DFT results

HSE run on calomel (mercurous chloride) (remark: the highest of several in any direction) finished: wavenumber of the LO mode at the zone centre = 301 cm-1
r²SCAN run on titanium trisulfide (P2_1/m, no. 11) (remark: the highest of several in any direction) finished: wavenumber of the LO mode at the zone centre = 573 cm-1
HSEsol run on scheelite-type barium tungstate (I4_1/a, no. 88) (remark: the highest of several in any direction) finished: wavenumber of the LO mode at the zone centre = 928 cm-1
r²SCAN+D4 run on K3SbS4 (Cmc21) (remark: the highest of several in any direction) finished: wavenumber of the LO mode at the zone centre = 389 cm-1
DFT-LDA run on rock-salt EuTe (Fm-3m) (remark: the same as its TO mode, since it is a metal in this method) finished: wavenumber of the LO mode at the zone centre = 131 cm-1; vs experiment: EuTe (phase not stated): zone-centre LO phonon = 145 cm⁻¹ (1.8 K, resonant Raman scattering)
PBE+D3 run on wurtzite cadmium selenide (remark: the highest of several in any direction) finished: wavenumber of the LO mode at the zone centre = 200 cm-1; vs experiment: zone-centre LO phonon = 217 cm⁻¹ (wurtzite)
AM05 run on rock-salt ytterbium telluride (remark: the same as its TO mode, since it is a metal in this method) finished: wavenumber of the LO mode at the zone centre = 123 cm-1; vs experiment: zone-centre LO phonon = 145 cm⁻¹ (IR)
revPBE run on tetragonal magnesium fluoride (remark: the highest of several in any direction) finished: wavenumber of the LO mode at the zone centre = 575 cm-1
RPBE run on tetragonal terbium phosphate (remark: the highest of several in any direction) finished: wavenumber of the LO mode at the zone centre = 1113 cm-1
B3LYP run on 3R-copper gallium oxide (remark: the highest of several in any direction) finished: wavenumber of the LO mode at the zone centre = 740 cm-1
PBE0 run on cobalt(II,III) oxide (Fd-3m, no. 227) (remark: the highest of several) finished: wavenumber of the LO mode at the zone centre = 747 cm-1
r²SCAN+rVV10 run on chalcopyrite zinc tin phosphide (remark: the highest of several in any direction) finished: wavenumber of the LO mode at the zone centre = 364 cm-1
r²SCAN+D4 run on anatase titanium dioxide (I4_1/amd, no. 141) (remark: the highest of several in any direction) finished: wavenumber of the LO mode at the zone centre = 868 cm-1
PBEsol+U, on the crystal relaxed again in that, with a U of 3.9 eV on Mn and 6.2 eV on W run on MnWO4 (P2/c) (remark: the highest of several in any direction) finished: wavenumber of the LO mode at the zone centre = 869 cm-1
AM05 run on rock-salt NbC (Fm-3m) (remark: the same as its TO mode, since it is a metal in this method) finished: wavenumber of the LO mode at the zone centre = 545 cm-1
GGA-PBEsol run on anosovite-type tantalum(V) nitride (remark: the highest of several in any direction) finished: wavenumber of the LO mode at the zone centre = 934 cm-1
revPBE run on orthorhombic palladium diselenide (remark: it relaxed far from the starting structure; the highest of several in any direction) finished: wavenumber of the LO mode at the zone centre = 241 cm-1
DFT-LDA run on monoclinic potassium lutetium tungstate (remark: the highest of several in any direction) finished: wavenumber of the LO mode at the zone centre = 941 cm-1
r²SCAN+D4 run on wulfenite (lead molybdate) (I4_1/a, no. 88) (remark: the highest of several in any direction) finished: wavenumber of the LO mode at the zone centre = 896 cm-1
HSE06+D3 run on delafossite LaCuO2 (R-3m, no. 166) (remark: the highest of several in any direction) finished: wavenumber of the LO mode at the zone centre = 719 cm-1
GGA-PBEsol run on hausmannite (manganese(II,III) oxide) (remark: the highest of several in any direction) finished: wavenumber of the LO mode at the zone centre = 619 cm-1
B3LYP run on xenotime thulium phosphate (remark: the highest of several in any direction) finished: wavenumber of the LO mode at the zone centre = 1185 cm-1
HSEsol run on Ag2MoO4 (Fd-3m) (remark: the highest of several) finished: wavenumber of the LO mode at the zone centre = 906 cm-1
r²SCAN+D4 run on 2H-tungsten diselenide (remark: the highest of several in any direction) finished: wavenumber of the LO mode at the zone centre = 309 cm-1